CmCl3 (P63/m), (10-10) surface, 19.1 Å film by PBEsol -> VBM depth below vacuum 7.41 eV